Computed values

Q: What does r²SCAN give for hP6-B2W?
A: The ρ_calc is 11.94 g/cc, the decomposition energy ΔEd (compound minus competing phases) is -35 meV atom⁻¹, the cohesion energy is 7.14 eV/atom and the Fermi-level density of states is 0.11 per eV per atom.
Experimentally, B2W (hexagonal) has a density of 12.75 g/cm³.

Task: estimate the r²SCAN+U+rVV10 result for Mn2O12Si4Ti (No. 2).
Answer: ρ_calc 3.33 g/cc and decomposition energy ΔEd (compound minus competing phases) 64 meV atom⁻¹